Calculated properties

Ga$_4$Au$_3$AgZr$_2$Mg$_4$ in #6; PBEsol; formation energy: -0.46 eV per atom
Ag$_2$RhSr$_4$ in #12; r2SCAN; formation energy: -0.21 eV per atom
SnTi$_2$Hf$_2$S$_{10}$ in #12, isolated sheet, 1 layer; SOGGA (remark: doubtful: it includes the strain energy of another functional's geometry); formation energy: -1.20 eV per atom
Sr2Mg2GaSn in P21/m; HSE06; formation energy: -0.48 eV per atom
Ba6Sr2Pd in Fm-3m; r²SCAN+SOC; formation energy: -0.15 eV per atom
V3SeS3 in Cm; MACE-MPA-0 (machine-learned potential); formation energy: -0.91 eV per atom
Ga$_5$YLa$_4$ in #123; r²SCAN-L (remark: doubtful: it includes the strain energy of another functional's geometry); formation energy: -0.61 eV per atom
Cu$_3$Ag$_7$ in #123; HSE06 (remark: doubtful: it includes the strain energy of another functional's geometry); formation energy: 0.03 eV per atom